DFT results

Calculations on an N atom (in H5N2Si; bonded to 2 H and N) of the adsorbed product of the step N-SiH2Cl* + N2H4 → N-SiH2(NHNH2)* + HCl (earlier: SiH2Cl2 binds at N-H and loses Cl as HCl) on β-Si3N4(0001) surface with 6.0 NH2 and 6.0 NH groups per nm² (0.67 nm⁻² coverage) with r²SCAN on r²SCAN+rVV10 geometries (remark: the product may have lower forms) yield a Q_Bader of N (ground state) of -0.81 e, a net Bader charge of the core-ionized nitrogen atom, core-hole charge included of -0.90 e and an extra electrons in the adsorbate's Bader volumes with the core hole relative to the ground state (overestimate of charge transfer) of 0.11.
Calculations on an N atom (bonded to 3 Al of the surface) of reacted NO (split into N (on Al) and O (on Al)) on clean Al(111) (0.91 nm⁻² coverage) with r²SCAN on r²SCAN+rVV10 geometries (remark: other products may be lower) yield a Q_Bader of N (ground state) of -2.29 e, a net Bader charge of the core-ionized nitrogen atom, core-hole charge included of -1.78 e and an extra electrons in the adsorbate's Bader volumes with the core hole relative to the ground state (overestimate of charge transfer) of 0.50.
Calculations on an N atom (in C2H6N; bonded to 2 C, and to Ge of the surface) of the adsorbed product of the step SiH(NMe2)3 → SiH(NMe2)2* + NMe2* on bare Ge(100) p(2×2) surface with tilted dimers (0.78 nm⁻² coverage) with r²SCAN on r²SCAN+rVV10 geometries (remark: the product may have lower forms) yield a Q_Bader of N (ground state) of -1.26 e, a net Bader charge of the core-ionized nitrogen atom, core-hole charge included of -1.20 e and an extra electrons in the adsorbate's Bader volumes with the core hole relative to the ground state (overestimate of charge transfer) of 0.33.
With r²SCAN on r²SCAN+rVV10 geometries, we obtain for an N atom (in NH2; bonded to 2 H, and to 2 Pt of the surface) of the adsorbed product of the step NH3 → NH2* + H* (NH3 dissociates at a bond to H) on clean Pt(111) (0.94 nm⁻² coverage) (remark: the program warned about the relaxation's electronic state; the product may have lower forms) a Q_Bader of N (ground state) of -1.02 e, a net Bader charge of the core-ionized nitrogen atom, core-hole charge included of -1.15 e and an extra electrons in the adsorbate's Bader volumes with the core hole relative to the ground state (overestimate of charge transfer) of 0.72.
Calculations on N-site O next to B-site Mg (O_N–Mg_B) in cubic BN (charge 0, atom: N with 3 B at 1.50 to 1.51 Å and 1 Mg at 1.82 Å, 1.8 Å from the defect) with r2SCAN yield a QTAIM atomic charge of N in the ground state of -2.23 e and a N Bader charge variation ΔQ with respect to the perfect lattice of -0.04 e.
With r²SCAN on r²SCAN+rVV10 geometries, we obtain for a surface N atom (bonded to N and 4 Al; 0.9 Å below the adsorbate-free surface's top heavy atom) beside reacted F2 (split into 2 × F (on Al)) on bare (10-10) face of AlN (1.08 nm⁻² coverage) (remark: other products may be lower) a Q_Bader of N (ground state) of -1.86 e and a net Bader charge of the core-ionized nitrogen atom, core-hole charge included of -1.45 e.
Calculations on an N atom (in C6H18HfN3; bonded to 2 C and Hf) of the adsorbed product of the step Hf(NMe2)4 → Hf(NMe2)3* + NMe2* on clean Ta(110) (0.81 nm⁻² coverage) with r²SCAN on r²SCAN+rVV10 geometries (remark: the product may have lower forms; the hole is probably overscreened in this small cell; a charge-transfer final state, so the main line may lie higher) yield a net Bader charge of the core-ionized nitrogen atom, core-hole charge included of -1.20 e and an extra electrons in the adsorbate's Bader volumes with the core hole relative to the ground state (overestimate of charge transfer) of 0.82.
With r²SCAN on r²SCAN+rVV10 geometries, we obtain for an N atom (bonded to 2 C and Hf, and to Cu of the surface; one of 2 alike) of intact adsorbed HfCp(NMe2)3 on bare (111) face of Cu2O (0.81 nm⁻² coverage) (remark: another termination may be more stable; the surface is metastable, as it has a lower form; partly dissociated, with a bond stretched by over 18%) a Q_Bader of N (ground state) of -1.17 e, a net Bader charge of the core-ionized nitrogen atom, core-hole charge included of -1.16 e, an extra electrons in the adsorbate's Bader volumes with the core hole relative to the ground state (overestimate of charge transfer) of 0.30 and an initial-state ΔBE(N 1s) range across like atoms (max − min) of 0.10 eV.